{"compound": "cesium sodium cerium bromide (Cs₃Na₂CeBr₉)", "space_group": "No. 164", "method": "r2SCAN+rVV10", "energy of formation [eV per atom]": -1.91}
{"compound": "bismuth antimonide (Bi₇Sb₃)", "space_group": "No. 160", "method": "r2SCAN+rVV10", "mean interband ε2 from 800 to 2500 nm": 67}
{"compound": "BaSi2B2O8", "space_group": "Pnma", "method": "r²SCAN", "elastic constant (C11) [GPa]": 83.6, "elastic constant (C12) [GPa]": 50.3, "elastic constant (C13) [GPa]": 16.9, "elastic constant (C22) [GPa]": 223, "elastic constant (C23) [GPa]": 71.6, "elastic constant (C33) [GPa]": 197}
{"compound": "magnesium rhodium fluoride (MgRhF₅)", "space_group": "No. 15", "method": "r²SCAN", "mean Bader charge (Mg) [e]": 1.80, "mean Bader charge (Rh) [e]": 1.70, "mean Bader charge (F) [e]": -0.70}
{"compound": "bismuth indium sulfide (BiInS₂)", "space_group": "No. 156", "method": "HSE", "calculated band gap [eV]": 0.00}
{"compound": "LaCoC2", "space_group": "Cc", "method": "r²SCAN", "elastic constant (C46) [GPa]": 5.2}
{"compound": "magnesium hafnium platinum silicide (MgHfPt₄Si₂)", "space_group": "No. 38", "method": "r²SCAN", "states at the Fermi level per eV per atom of its element (Hf 5d)": 0.34, "states at the Fermi level per eV per atom of its element (Pt 5d)": 0.13, "states at the Fermi level per eV per atom of its element (Si 3p)": 0.26}
{"compound": "TaNb3N", "space_group": "P2/m", "method": "r²SCAN", "elastic constant (C46) [GPa]": -10.2}
{"compound": "PbTiO₃ (lead titanium oxide)", "space_group": "No. 12", "method": "r2SCAN+rVV10", "energy of formation [eV per atom]": -2.48, "experiment": "PbTiO3 (macedonite, P4mm): formation enthalpy -1198.7 kJ/mol (298.15 K)"}
{"compound": "Y₂Ti₃Sn₄ intermetallic", "space_group": "No. 62", "method": "r²SCAN", "electrons per atom (filled shells, Y 4d)": 2.2, "band centre from the Fermi level (filled shells, Y 4d) [eV]": -2.16, "electrons per atom (filled shells, Ti 3d)": 2.9, "band centre from the Fermi level (filled shells, Ti 3d) [eV]": -1.35, "electrons per atom (filled shells, Sn 5s)": 1.4, "band centre from the Fermi level (filled shells, Sn 5s) [eV]": -7.79}
{"compound": "SrLaAg₂ intermetallic", "space_group": "No. 225", "method": "r²SCAN", "electrons per atom (filled shells, La 5d)": 2.6, "band centre from the Fermi level (filled shells, La 5d) [eV]": -1.53, "electrons per atom (filled shells, La 4f)": 0.1, "band centre from the Fermi level (filled shells, La 4f) [eV]": -1.66, "electrons per atom (filled shells, Ag 4d)": 9.8, "band centre from the Fermi level (filled shells, Ag 4d) [eV]": -5.01}
{"compound": "ScZr2SnC", "space_group": "P4/mmm", "system": "119Sn Mössbauer spectrum", "method": "r²SCAN", "isomer shift against CaSnO3 or SnO2 (Sn) [mm/s]": 1.54, "quadrupole splitting (Sn) [mm/s]": 0.10, "field gradient Vzz (Sn) [×10²¹ V/m²]": -1.20, "field gradient's asymmetry (Sn)": 0.00}
{"compound": "As₃LaS₆", "space_group": "No. 11", "method": "r2SCAN+rVV10", "density [g/cm³]": 3.96}
{"compound": "barium tin oxide (Ba₄Sn₃O₁₀)", "space_group": "No. 139", "method": "r²SCAN", "electron mass (in the ab plane) [m_e]": 0.28, "electron mass (along c) [m_e]": 0.74}
{"compound": "AuAlBi intermetallic", "space_group": "No. 129", "method": "r²SCAN", "interband ε2 (3 eV)": 15, "interband ε2 (5 eV)": 3.7}
{"compound": "lithium dysprosium erbium selenide (Li₃Dy₂ErSe₆)", "space_group": "No. 12", "method": "r²SCAN", "distance to the next valence band [eV]": 0.00}